Simulation summary

## LaAl4Si3 (lanthanum aluminum silicide) [P2_1/m]
the learned potential PET-MAD, at its own relaxed structure and not DFT's results
V_0 (MLIP-relaxed structure): 20.50 Å3/atom
MLFF-predicted E_form after MLFF relaxation: -0.188 eV atom⁻¹
energy relative to competing phases from a machine-learning potential at its own optimized geometries: 104 meV per atom

## intermetallic ScRuSn [F-43m]
the learned potential PET-MAD, at its own relaxed structure and not DFT's results
V_0 (MLIP-relaxed structure): 21.10 Å3/atom
MLFF-predicted E_form after MLFF relaxation: -0.345 eV atom⁻¹
energy relative to competing phases from a machine-learning potential at its own optimized geometries: 272 meV per atom

## Co2Si3 [P-3m1]
the learned potential PET-OMATPES, at its own relaxed structure and not DFT's results
V_0 (MLIP-relaxed structure): 11.71 Å3/atom
MLFF-predicted E_form after MLFF relaxation: -0.377 eV atom⁻¹
energy relative to competing phases from a machine-learning potential at its own optimized geometries: 66 meV per atom

## BaZnSb2O5 [P-4]
the learned potential PET-MAD, at its own relaxed structure and not DFT's results
V_0 (MLIP-relaxed structure): 18.42 Å3/atom
MLFF-predicted E_form after MLFF relaxation: -1.773 eV atom⁻¹
energy relative to competing phases from a machine-learning potential at its own optimized geometries: 132 meV per atom

## In10B11 [Cm]
the learned potential PET-MAD, at its own relaxed structure and not DFT's results
V_0 (MLIP-relaxed structure): 17.77 Å3/atom
MLFF-predicted E_form after MLFF relaxation: 0.178 eV atom⁻¹
energy relative to competing phases from a machine-learning potential at its own optimized geometries: 178 meV per atom

## VMoCoSi [F-43m]
the learned potential PET-OMATPES, at its own relaxed structure and not DFT's results
V_0 (MLIP-relaxed structure): 12.58 Å3/atom
MLFF-predicted E_form after MLFF relaxation: -0.264 eV atom⁻¹
energy relative to competing phases from a machine-learning potential at its own optimized geometries: 199 meV per atom

## CoPtGa2Te6 (cobalt platinum gallium telluride) [P2_1/m]
the learned potential PET-OMat, at its own relaxed structure and not DFT's results
V_0 (MLIP-relaxed structure): 29.18 Å3/atom
MLFF-predicted E_form after MLFF relaxation: -0.308 eV atom⁻¹
energy relative to competing phases from a machine-learning potential at its own optimized geometries: 34 meV per atom

## Pb2InGaTe5 (lead indium gallium telluride) [I4/mcm]
the learned potential PET-MAD, at its own relaxed structure and not DFT's results
V_0 (MLIP-relaxed structure): 33.21 Å3/atom
MLFF-predicted E_form after MLFF relaxation: -0.367 eV atom⁻¹
energy relative to competing phases from a machine-learning potential at its own optimized geometries: 121 meV per atom